Calculated properties

According to PET-OMat-S (machine-learned potential), CrAu3 intermetallic (#221) has a shear modulus (VRH average) of 22.25 GPa, a modulus of elasticity (Hill average) of 62.80 GPa, an elastic stiffness constant C11 of 133.7 GPa, an elastic stiffness constant C12 of 109.8 GPa, an elastic stiffness constant C44 of 33.71 GPa and an isotropic Poisson ratio (VRH) of 0.411.

At the PET-OMat-S (machine-learned potential) level, Nb6MnAl intermetallic (#200) shows a shear modulus (VRH average) of 67.70 GPa, a modulus of elasticity (Hill average) of 180.0 GPa, an elastic stiffness constant C11 of 331.9 GPa, an elastic stiffness constant C12 of 97.82 GPa, an elastic stiffness constant C44 of 46.13 GPa and an isotropic Poisson ratio (VRH) of 0.329.

At the PET-MAD-S 1.6 (machine-learned potential) level, ordered Cd0.2Hg0.6Mg0.2Se (#44) shows a shear modulus (VRH average) of 14.00 GPa, a modulus of elasticity (Hill average) of 38.19 GPa, an isotropic Poisson ratio (VRH) of 0.364, a longitudinal sound velocity v_l (polycrystalline) of 3.167 km/s, a v_t (polycrystal) of 1.466 km/s and a Θ_D (elastic) of 160.2 K.

According to r2SCAN+D3(BJ), HgB2C8N8 (#164) has a shear modulus (VRH average) of 5.81 GPa, a modulus of elasticity (Hill average) of 15.68 GPa, an elastic stiffness constant C11 of 28.37 GPa, an elastic stiffness constant C12 of 16.54 GPa and an elastic stiffness constant C13 of 9.08 GPa.